First-principles data

LAK ΔSCF on r²SCAN geometries run on amorphous InGaZnO4 (cooled at 3 K/ps), nearest metal to an H on metal at an O vacancy holding one H (charge -1; with two electrons trapped on metals) (remark: not checked against measurements; a learned potential made the glass; without the cell's charged background, about 0.2 eV higher per unit of positive charge; some sites may ionize in a larger cell; most sites are probably less stable than at charge +1) finished: Zn 2p BE shift vs. the defect-free film's Zn mean (average of 7 Zn sites) = 0.06 eV, Zn 2p BE shift vs. the defect-free film's Zn mean (lowest of 7 Zn sites) = -0.43 eV, ΔBE(Zn 2p) relative to the Zn mean in the defect-free film (max of 7 Zn sites) = 0.29 eV
ωB97M-V/SMD//B3LYP-D4 run on second transition state in the aqueous cleavage of the Si-N bond of Si(NHSiH3)(NH2)2-NHSiH3 (a cluster model of silicon nitride) by F⁻, 3 further explicit waters, etchant at 1 mol/L, associative path; at this point: H transfer finished: Si(central)–N(leaving) Wiberg index = 0.47, IAO net charge q(Si) of the central atom = 1.74 e, q_IAO(leaving N) = -1.04 e